First-principles data

orthorhombic TiSnS₄ (space group Imma), (110) facet, t_film = 7.5 Å | revTPSS (remark: doubtful: it includes the strain energy of another functional's geometry) | surface energy 0.33 J/m²
V2CdBr6, Hf substituting for V in a sheet, 1 in 10 | DFT-PBEsol | net magnetic moment of the simulation cell (spin only) 25 Bohr magnetons | max. atomic spin moment ms 2.604 Bohr magnetons
tetragonal RhSn₂ (space group I4/mcm), Rh-site Sc (ScRh), substitution level 1/8 | DFT-PBEsol | N(E) within ~0.4 eV of EF 0.452 states/eV per atom
Mg₃PtPd, (001)-oriented film, ~9 Å slab cut parallel to {110} of the tetragonal parent structure, with Zn occupying the outermost Mg sites | DFT-PBEsol | work function Φ 4.71 eV
cubic CaLaAuSn (space group F-43m), Sn-site Pb (PbSn), substitution level 1/8 | DFT-HSE06 (remark: doubtful: it includes the strain energy of another functional's geometry) | substitution energy E_sub 0.19 eV
rhombohedral Hf₂ZrVN₄ (space group R3m) | MS0 | N(E) within ~0.4 eV of EF 0.467 states/eV per atom
rhombohedral InAl₃As₃Sb (space group R3m), (11-20) facet, t_film = 10.4 Å | SCAN+rVV10 | ionization energy 5.20 eV
rhombohedral Be₃ZnTe₃S (space group R3m) | B1WC | mixing energy relative to Be₃ZnTe₄ and Be₃ZnS₄ in the P-43m structure 61.03 meV/atom
tetradymite-type Sb₂SeTe₂, Se-site S (SSe), substitution level 1/13 | MACE-MPA-0+D3(BJ) (machine-learned potential) | substitution energy E_sub -0.01 eV
orthorhombic V₃Ru (space group Cmcm) | WC | theoretical VBM–CBM gap 0.00 eV
tetragonal Hf₅Al₁₁ (space group P4mm), neutral H at an interstitial site (Hᵢ), calculated in a cell of 32 atoms | DFT-PBEsol | N(E) within ~0.4 eV of EF 0.354 states/eV per atom
TiCoAl (space group Cmcm), (001) surface, 10.0 Å film | DFT-r2SCAN | N(E) within ~0.2 eV of EF 0.790 states/eV per atom
triclinic YZrSe₃ (space group P-1), neutral vacancy on the Zr sublattice (VZr), supercell size: 30 atoms, reference: pure elements | TM (remark: doubtful: it includes the strain energy of another functional's geometry) | formation energy E_f 1.89 eV
tetragonal MoIr₈ (space group I4/mmm), (100) facet, t_film = 12.2 Å | PET-MAD-S 1.6 (machine-learned potential) | surface energy 3.09 J/m²
monoclinic InAuNiSn (space group C2/m), (010) facet, t_film = 10.3 Å | DFT-r2SCAN | ⟨dNN⟩ 2.590 Å | film thickness measured between the outermost atomic centers 8.410 Å | shortest interatomic distance 2.536 Å
monoclinic HgTl₂SnI₄ (space group C2/m), neutral Sn-on-I antisite (SnI) (4-fold site), calculated in a cell of 24 atoms | DFT-r2SCAN (remark: doubtful: the moment doesn't fit the electron count, so bands are partly filled on this k-mesh) | net magnetic moment of the simulation cell (spin only) 0.500 Bohr magnetons | max. atomic spin moment ms 0.138 Bohr magnetons
rhombohedral KLi₂As (space group R-3m), (11-20) facet, t_film = 11.0 Å | rev-vdW-DF2 | ionization energy 3.88 eV
AgBSe2 (space group I-42d), (110) surface, 10.0 Å film | DFT-HSE06 | ⟨dNN⟩ 2.172 Å | film thickness measured between the outermost atomic centers 9.520 Å | shortest interatomic distance 1.914 Å
orthorhombic ScPO₄ (space group Cmcm) | DFT-PBEsol | VRH shear modulus G 61.24 GPa | E_Hill 151.9 GPa | ν_VRH 0.240 | longitudinal sound velocity vl (polycrystalline) 7.376 km/s | transverse wave speed cT in a polycrystalline solid 4.315 km/s | θD from elastic constants 626.2 K
rhombohedral Sc₄Ag₂CuAl (space group R-3m) | WC | N(E) within ~0.4 eV of EF 0.906 states/eV per atom
beta-CsBiS₂ | DD-PBE0 | theoretical largest spacing between adjacent energy levels near the Fermi level 2.683 eV | theoretical highest occupied to lowest unoccupied eigenvalue gap 2.683 eV [observed: band gap = 1.43 eV (β, CsSbS2 type)]
cubic Zn₂VO₄ (space group Fd-3m) | DFT-PBEsol | net spin moment 0.14 μB/atom
ZrTa2WC4 (space group R3m) | DFT-r2SCAN | V/N 11.3 Å³/atom
monoclinic CuAlSeTe (space group Cc) | DFT-HSE06 | theoretical VBM–CBM gap 2.17 eV